β-AgI in P63mc, Zn substituting for Ag, 25% Zn | GFN1-xTB (tight binding) (remark: doubtful: it relaxed to a cell whose proportions differ from the given one's by over 8%) | calculated widest gap in the density of states around E$_F$ 0.780 eV | calculated HOMO-LUMO energy gap ΔE$_{HL}$ 0.000 eV [measured: undoped AgI (wurtzite, P63mc): band gap = 2.8 eV (300 K)]
ScKSTe in R3m, no. 160 | PBEsol | calculated minimum direct band gap 1.273 eV
PbSnSSe in R3m, (11-20) surface, 12.6 Å film | HSE06 | conduction band minimum below the vacuum level 3.32 eV
gamma-GaSe in R3m, sheet, 3 layers | r2SCAN+rVV10 (remark: doubtful) | conduction band minimum below the vacuum level 3.88 eV [measured: GaSe (phase not stated): electron affinity = 3.35 eV]
indium aluminum arsenide (In$_2$AlAs$_3$) in I$\bar{4}$m2, no. 119, neutral native Al interstitial, 30-atom simulation cell | optB88-vdW (remark: doubtful) | total spin moment per cell 0.001 μ_B | largest on-site spin moment 0.000 μ_B
Ge$_3$C in P3m1, no. 156, (11$\bar{2}$0)-oriented surface, 5.4 Å thick film | vdW-DF-cx (remark: doubtful: it includes the strain energy of another functional's geometry) | surface energy 0.62 J m⁻²
intermetallic VMo$_3$ in Cmmm, no. 65 | PET-OMAD-S (machine-learned potential) | shear modulus (VRH average) 83.16 GPa | Young's modulus (Voigt–Reuss–Hill average) 223.6 GPa | Poisson's ratio (Voigt–Reuss–Hill average) 0.344 | longitudinal wave velocity of the polycrystalline aggregate 6.056 km/s | shear sound speed (polycrystalline) 2.951 km/s | Θ$_D$ (elastic) 402.7 K
MgTiO3 in C2/m, neutral O vacancy (4-fold site), 30-atom cell, from the pure elements | SevenNet-l3i5 (machine-learned potential) | formation energy 5.49 eV
Al$_5$BN$_4$P$_2$ in P3m1, no. 156, Se on the P site (3-fold site), substituted fraction x = 1/8 | PBE+D3 | density of states within about 0.4 eV of the Fermi energy 0.115 states/eV per atom
rutile hafnium(IV) oxide in P4$_2$/mnm, no. 136, (100)-oriented surface, 4.8 Å thick film | HSE06@PBE | conduction band minimum below the vacuum level 2.88 eV [measured: HfO2 (phase not stated): electron affinity = 2.5 eV]
TaSe2 in P63/mmc | optB88-vdW (remark: doubtful) | density of states within about 0.4 eV of the Fermi energy 0.650 states/eV per atom
ZrLi$_2$TeO$_6$ in R3, no. 146, Cu on the Li site (site 2 of 2), substituted fraction x = 1/8 | r2SCAN | substitution energy E$_{sub}$ 3.52 eV
Ru$_2$PSb in Pmn2$_1$, no. 31, (100)-oriented surface, 4.7 Å thick film | PBEsol (remark: doubtful: it includes the strain energy of another functional's geometry) | surface energy 1.50 J m⁻²
HgCdSTe in R3m, no. 160, (11$\bar{2}$0)-oriented surface, 8.7 Å thick film | PW91 | conduction band minimum below the vacuum level 4.27 eV
zirconium titanate (ZrTiO$_4$) in P2/c, no. 13, (001)-oriented surface, 12.7 Å thick film | PBEsol | mean NN distance 1.931 Å | height difference between the highest and lowest nuclei in the film 11.17 Å | minimum distance between any two atoms 1.793 Å
dibismuth tritelluride (Bi$_2$Te$_3$) in R$\bar{3}$m, no. 166, two-dimensional crystal, 2L | r2SCAN+D4 | conduction band minimum below the vacuum level 4.33 eV [measured: Bi2Te3 (R-3m): electron affinity = 5.2 eV]
W3MoS5Te2Se in Pm | PBE (remark: doubtful: it includes the strain energy of another functional's geometry) | W$_3$MoS$_5$Se$_3$–W$_3$MoS$_5$Te$_3$ mixing energy (Pm endmembers as reference) 6.521 meV per atom
cinnabar mercury(II) telluride in P3$_1$21, no. 152, (10$\bar{1}$0)-oriented surface, 14.9 Å thick film | PBE | mean NN distance 2.749 Å | height difference between the highest and lowest nuclei in the film 14.58 Å | minimum distance between any two atoms 2.703 Å
Zr2S2SeTe, neutral S vacancy (site 2 of 2) in a sheet, 36-atom cell | PBE (remark: doubtful) | E$_{vac}$ − E$_F$ 4.75 eV
Mg4AsBr3Cl2 in P31m, no. 157 | r2SCAN | unit-cell parameter a 7.494 Å | cell length c 5.431 Å
SrSO3 in P21/m, V substituting for S, 1 in 6 | r2SCAN (remark: doubtful: it includes the strain energy of another functional's geometry) | substitution energy E$_{sub}$ -1.62 eV
TiTaSi4 in Amm2, neutral Si-on-Ti antisite, 30-atom cell | LDA | density of states within about 0.4 eV of the Fermi energy 0.368 states/eV per atom
C15 Au$_2$Na, Ag on the Au site, substituted fraction x = 1/16 | PBE | substitution energy E$_{sub}$ 0.31 eV
cesium rubidium chloride (Cs$_3$RbCl$_4$) in Pm$\bar{3}$m, no. 221 | HSE06 (remark: doubtful: it includes the strain energy of another functional's geometry) | CsCl–RbCl mixing energy (Fm$\bar{3}$m endmembers as reference) 8.268 meV per atom
intermetallic RhCuAl$_2$ in P4/mmm, no. 123, (110)-oriented surface, 8.4 Å thick film | PET-OMat-S (machine-learned potential) | surface energy 1.30 J m⁻²
gadolinium silver sulfide (GdAgS$_2$) in R3m, no. 160 | MACE-MPA-0 (machine-learned potential) | bulk modulus 37 GPa
Ga3AlAs2PSb in Pm | PBEsol | mean nearest-neighbour (NN) distance of arsenic for a coordination number of 4 2.462 Å | mean nearest-neighbour (NN) distance of phosphorus for a coordination number of 4 2.399 Å
lead zirconium hafnium oxide (Pb$_3$ZrHf$_2$O$_9$) in Amm2, no. 38 | rSCAN | harmonic mean of the directional hole effective masses 0.593 mₑ
L11 CuPt, (11$\bar{2}$0)-oriented surface, 8.2 Å thick film | r2SCAN | density of states within about 0.2 eV of the Fermi energy 0.784 states/eV per atom
SbAs$_4$P$_3$ in R3m, no. 160 | PBE (remark: doubtful: it includes the strain energy of another functional's geometry) | AsP–SbAs mixing energy (R3m endmembers as reference) 54.18 meV per atom
MgBeO2 in P3m1, (11-20) surface, 13.5 Å film | HSE06@PBE | ionization potential (IP) 6.53 eV
intermetallic Th$_8$Al$_{15}$Zn in R$\bar{3}$m, no. 166 | r2SCAN | unit-cell parameter a 11.36 Å | cell length c 13.88 Å